Ta4Ir5P5 (I-4, #82), under an applied pressure of 6 GPa / DFT-r2SCAN (remark: doubtful: two programs disagree under PBEsol) / hole effective mass m_h* harmonically averaged over directions: 2.203 m0
Mg2Hg3Te5 (I-4m2, #119) / TASK / CBM effective mass: 0.11 m0
Zr2Ti2Si3GeTe4 (Cc) / HSEsol (remark: doubtful: it includes the strain energy of another functional's geometry) / energy difference ΔE with respect to the Fmm2 ordered configuration: 5.696 meV per atom
Ag2AuSb4 (C2/m), -0.5% biaxial strain in the (001) plane / DFT-HSE06 / theoretical energy band gap: 0.00 eV
Y2Au3Si (Pmm2), +0.5% biaxial strain in the (100) plane / MACE-MPA-0 (machine-learned potential) / V/N: 21.4 Å3/atom
Ru4ZnGa5 (P4/mmm, #123) / TM (remark: doubtful: it includes the strain energy of another functional's geometry) / heat of formation: -0.34 eV atom⁻¹
SiN2 (Pa-3, #205) / mBEEF (remark: doubtful) / hole effective mass m_h* harmonically averaged over directions: 0.717 m0
Zr4Rh4SbAs3 (P-43m) / DFT-HSE06 / theoretical minimum direct energy gap: 1.780 eV / hole effective mass m_h* harmonically averaged over directions: 0.332 m0
C20H16Br2 (P-1, #2), -1.5% equibiaxial strain in (001) / HSE06+D3 / cell parameter a: 4.406 Å / cell length b: 7.359 Å / c-axis lattice parameter: 12.59 Å / mass per unit volume: 1.740 g cm⁻³ / avg. NN distance r_NN: 1.179 Å / shortest C–X distance (X in the first shell): 1.082 Å
Pb2LaNbO6 (C2/m, #12) / vdW-DF-cx (remark: doubtful: it includes the strain energy of another functional's geometry) / heat of formation: -2.43 eV atom⁻¹
Zr2CrWN4 (C2/m), on the lattice of Zr2TiWN4 / PBEsol+DMFT / largest persistent d-electron local moment in the paramagnet: 2.681 Bohr magnetons / largest instantaneous d-shell magnetic moment: 2.934 Bohr magnetons
Hf3NbCN2 (Imm2, #44) / rSCAN (remark: doubtful: it includes the strain energy of another functional's geometry) / heat of formation: -1.35 eV atom⁻¹
TaMoFe4 (P-3m1, #164) / DFT-r2SCAN / near-Fermi-level density of states (DOS, window half-width ≈ 0.4 eV): 0.863 states/eV per atom / electron spin polarization in an energy window around E_F: 8.01 % / highest spin magnetic moment among all atomic sites: 2.711 Bohr magnetons
CsCl-type cesium bromide, -0.8% equibiaxial strain in (110) / TPSS / CBM effective mass: 0.32 m0
PdCuSn4 (P4/mmm, #123), in the unit cell of PdAgSn4 / DFT-HSE06 / near-Fermi-level density of states (DOS, window half-width ≈ 0.2 eV): 0.367 states/eV per atom / VRH shear modulus G: 12.46 GPa / modulus of elasticity (Hill average): 34.65 GPa / elastic constant C11: 59.22 GPa / elastic constant C12: 49.76 GPa / elastic constant C13: 45.29 GPa
TaPd12 (Im-3, #204) / r²SCAN-L / near-Fermi-level density of states (DOS, window half-width ≈ 0.4 eV): 1.197 states/eV per atom